DFT results

* single oxygen vacancy co-decorated with H and F near the amorphous HfO2/amorphous SiO2 heterointerface, 1.2 Å deep in a-HfO2, measured from interface 1: r2SCAN (remark: one site in one model; shallow levels aren't counted) energetically favored charge state with the Fermi level at the top of the valence band of amorphous HfO2 2 e, equilibrium charge state at E_F = E_C in a-HfO2 0.00 e